{"formula": "GeSb₄Se₄", "sg": "P-3m1", "xc": "r²SCAN+rVV10", "ΔEf [eV/atom]": -0.2}